DFT (r2SCAN) gives hexagonal Lu₂YBi₃ in P6₃/mcm, No. 193 a ρ_calc of 9.47 g cm⁻³, a formation energy with respect to competing phases of 33 meV per atom, a cohesive energy E_c of 4.22 eV atom⁻¹ and a N(E_F) of 0.13 per eV per atom.

DFT (r2SCAN) gives tetragonal Tl₃MgOF₅ in I4mm, No. 107 a ρ_calc of 7.85 g cm⁻³, a formation energy with respect to competing phases of 106 meV per atom and a cohesive energy E_c of 3.74 eV atom⁻¹.

DFT (r2SCAN) predicts that Ti4VS5 in P-6m2 has a ρ_calc of 4.52 g cm⁻³, a formation energy with respect to competing phases of 65 meV per atom, a cohesive energy E_c of 5.34 eV atom⁻¹ and a N(E_F) of 0.27 per eV per atom.

DFT (r2SCAN) predicts that YScGe in P-62m has a ρ_calc of 4.95 g cm⁻³, a formation energy with respect to competing phases of -33 meV per atom, a cohesive energy E_c of 4.86 eV atom⁻¹ and a N(E_F) of 0.36 per eV per atom.